We ran r2SCAN on monoclinic Li₈CdTl₃ in Cm and found that its Cd 4d orbital occupancy per atom is 10, its centroid of the occupied Cd 4d PDOS (EF = 0) is -8.94 eV, its Tl 6s orbital occupancy per atom is 1.5, its centroid of the occupied Tl 6s PDOS (EF = 0) is -6.55 eV, its Tl 6p orbital occupancy per atom is 2.9 and its centroid of the occupied Tl 6p PDOS (EF = 0) is -1.57 eV. We ran r2SCAN on tetragonal Hf₄IrAs in P4/mcc and found that its reflectance (λ = 450 nm) is 47 %, its reflectance (λ = 550 nm) is 46 %, its reflectance (λ = 633 nm) is 54 % and its reflectance (λ = 650 nm) is 54 %. We ran HSE06 on monoclinic RbLiMgBr₄ in P2₁/m and found that its calculated VBM–CBM gap is 5.1 eV. We ran HSE06 on rhombohedral PbBrCl in R3̄m and found that its calculated direct gap Eg^dir is 3.66 eV, its calculated band-gap energy (incl. SOC) is 2.94 eV and its calculated lowest direct energy gap with spin–orbit effects is 3.10 eV. When rhombohedral K₂SrZn₂H₈ in R3̄m is calculated with r2SCAN, the E_form is -0.4 eV/atom. We ran r2SCAN on monoclinic AuInGa₄ in C2/m and found that its plasma frequency is 6.79 eV, its Fermi-surface rms average of vF is 9.71 ×10⁵ m/s, its ρ0λ product is 11.1 ×10⁻¹⁶ Ω m², its lowest Drude plasma frequency is 5.46 eV, its largest principal plasma frequency is 7.74 eV and its resistivity–mean free path product along the best axis is 8.94 ×10⁻¹⁶ Ω m². When SrPd2Ag4 in I4/mmm is calculated with r2SCAN, the plasma frequency is 4.47 eV, the Fermi-surface rms average of vF is 6.85 ×10⁵ m/s, the ρ0λ product is 17.7 ×10⁻¹⁶ Ω m², the lowest Drude plasma frequency is 3.86 eV, the largest principal plasma frequency is 4.74 eV and the resistivity–mean free path product along the best axis is 15.4 ×10⁻¹⁶ Ω m². We ran r2SCAN on monoclinic MgZn₄Ga₅ in C2/m and found that its small-sphere absorption in water over the 400–700 nm range is 6.7 μm²/μm³ and its small-sphere absorption in water over the 700–1350 nm range is 2.5 μm²/μm³. When rhombohedral Cs₃CaCe₃S₈ in R3̄m is calculated with r2SCAN+rVV10, the E_form is -2.0 eV/atom. We ran r2SCAN on rhombohedral Ba₂CuZn₆Ga in R3̄m and found that its unscreened Drude plasma energy is 3.20 eV, its minimum unscreened plasma energy over polarizations is 2.93 eV, its energy of the lowest plasmon mode is 10.46 eV, its localised surface plasmon Q factor (−ε1/ε2) for 633 nm light is 0.32, its total solar absorptance of an opaque surface is 37 % and its T_lum (film thickness 10 nm) is 22 %. When PdPtGe2 in P21/m is calculated with r2SCAN, the small-sphere absorption in water over the 400–700 nm range is 13 μm²/μm³ and the small-sphere absorption in water over the 700–1350 nm range is 5.8 μm²/μm³. When orthorhombic InSn₃Bi in Pnma is calculated with r2SCAN+rVV10, the volume is 29 Å^3/atom. We ran r2SCAN on trigonal Rb₃Ag₂CeF₉ in P3̄m1 and found that its mh (∥ ab) is 20 m_e. We ran r2SCAN on tetragonal Ca₂Pd₆As₂P₃ in I4/mmm and found that its average Bader volume of Ca is 13.2 Å³, its average Bader volume of Pd is 17.6 Å³, its average Bader volume of As is 19.9 Å³ and its average Bader volume of P is 16.9 Å³. We ran r2SCAN on NASICON-type CuTi₂(PO₄)₃ and found that its electron mass m* in the basal (ab) plane is 12 m_e and its electron m* (∥ c) is 2.6 m_e. We ran r2SCAN shifted to the HSE06 gap on tetragonal K₂AgMgF₆ in P4/mmm and found that its calculated offset of the absorption onset above the band gap is 0.01 eV, its absorption threshold for vertical transitions at α = 10 μm⁻¹ is 2.01 eV and its ideal solar cell efficiency for a 0.5 μm thick absorber with direct absorption only is 22.5 %. When tetragonal La₂MgIn₉ in P4/mmm is calculated with r2SCAN, the density of states at the Fermi level is 0.48 per eV per atom. When orthorhombic Sc₃RuC₄ in Immm is calculated with r2SCAN, the density of states at the Fermi level is 0.32 per eV per atom. We ran r2SCAN+U+rVV10 on NaCaMnBr6 in P312 and found that its Ca 3d contribution to N(EF) in states per eV per Ca atom is 0.041, its Mn 3d contribution to N(EF) in states per eV per Mn atom is 1.42 and its Br 4p contribution to N(EF) in states per eV per Br atom is 0.85. When tetragonal K₂NaBiO₄ in I4̄ is calculated with r2SCAN, the conduction-band density-of-states effective mass is 0.64 m_e, the effective DOS Nc (T = 300 K) is 1.3e+19 cm⁻³, the energy of the next conduction band above the lowest one is 4.29 eV, the hole eff. mass is 7.7 m_e, the valence band DOS mass is 6.6 m_e and the effective density of states at the valence band edge at room temperature is 4.2e+20 cm⁻³. When NiPd14Te in Amm2 is calculated with r2SCAN, the volume is 15 Å^3/atom. When Rh5B2 in C2/c is calculated with r2SCAN, the reflectance (λ = 450 nm) is 60 %, the reflectance (λ = 550 nm) is 63 %, the reflectance (λ = 633 nm) is 67 % and the reflectance (λ = 650 nm) is 68 %. When MgB7 in Imma is calculated with r2SCAN, the conduction-band effective mass along b is 0.38 m_e, the electron effective mass along [100] is 0.63 m_e and the electron m* (∥ c) is 1.7 m_e. We ran r2SCAN+U+rVV10 on monoclinic Ni₅(TeO₃)₄Cl₂ in C2/c and found that its mean atoms-in-molecules (AIM) charge on Ni is 1.36 e, its mean atoms-in-molecules (AIM) charge on Te is 2.34 e, its mean atoms-in-molecules (AIM) charge on Cl is -0.70 e and its mean atoms-in-molecules (AIM) charge on O is -1.23 e.